Computed values

ScFeSi (space group P4/nmm), (100) facet, 5.8-Å-thick slab; PBEsol+DMFT; largest lasting moment of a d shell in the paramagnet 0.668 μB; largest instantaneous moment of a d shell 1.804 μB; mass enhancement of the quasiparticles 1.482
Zr6MnS2 (space group P31m); PBEsol+DMFT; largest lasting moment of a d shell in the paramagnet 0.497 μB; largest instantaneous moment of a d shell 2.007 μB
VRu2Si (space group P4/mmm), Ta_V, 1 out of 8; PBEsol+DMFT; largest lasting moment of a d shell in the paramagnet 0.670 μB; largest instantaneous moment of a d shell 1.904 μB
FeCo6Ni2 (space group Immm); PBEsol+DMFT; largest lasting moment of a d shell in the paramagnet 1.961 μB; largest instantaneous moment of a d shell 2.468 μB
CuTi2Te4 (space group I41/amd), Ag_Cu, 1 out of 4; PBEsol+DMFT; largest lasting moment of a d shell in the paramagnet 0.375 μB; largest instantaneous moment of a d shell 1.582 μB
FeCo2Ni2 (space group Cm); PBEsol+DMFT; largest lasting moment of a d shell in the paramagnet 1.557 μB; largest instantaneous moment of a d shell 2.275 μB; mass enhancement of the quasiparticles 2.459
VMoFe2 (space group P4/mmm), (110) facet, 7.7-Å-thick slab; PBEsol+DMFT; largest lasting moment of a d shell in the paramagnet 0.550 μB; largest instantaneous moment of a d shell 1.983 μB; mass enhancement of the quasiparticles 1.548
PdNi4Cu4 (space group I4/mmm), (001) facet, 5.3-Å-thick slab; PBEsol+DMFT; largest lasting moment of a d shell in the paramagnet 0.767 μB; largest instantaneous moment of a d shell 1.028 μB; mass enhancement of the quasiparticles 6.205
BaRhPtIn2 (space group P4/nmm); PBEsol+DMFT; largest lasting moment of a d shell in the paramagnet 0.021 μB; largest instantaneous moment of a d shell 1.100 μB; mass enhancement of the quasiparticles 1.026
V4Pt5Au (space group P4/mmm); PBEsol+DMFT; largest lasting moment of a d shell in the paramagnet 0.388 μB; largest instantaneous moment of a d shell 1.956 μB; mass enhancement of the quasiparticles 1.323
RuMn3S6 (space group R-3); PBEsol+DMFT (remark: not the ground state); largest lasting moment of a d shell in the paramagnet 3.824 μB; largest instantaneous moment of a d shell 3.970 μB
TiCrAl6 (space group P4/mmm); PBEsol+DMFT; largest lasting moment of a d shell in the paramagnet 1.792 μB; largest instantaneous moment of a d shell 2.578 μB
Hf2FeCo6 (space group C2/m); PBEsol+DMFT; largest lasting moment of a d shell in the paramagnet 1.306 μB; largest instantaneous moment of a d shell 2.106 μB; mass enhancement of the quasiparticles 2.086
Mo2O3 (space group R-3c); PBEsol+DMFT; largest lasting moment of a d shell in the paramagnet 0.000 μB; largest instantaneous moment of a d shell 1.628 μB; mass enhancement of the quasiparticles 1.139
Sr2Cu2CoO2S2 (space group I4/mmm), (100) surface, 5.7 Å film; PBEsol+DMFT; largest lasting moment of a d shell in the paramagnet 2.690 μB; largest instantaneous moment of a d shell 2.748 μB
TiVPt6 (space group P4/mmm), Ta_V, 1 out of 4; PBEsol+DMFT; largest lasting moment of a d shell in the paramagnet 1.951 μB; largest instantaneous moment of a d shell 2.481 μB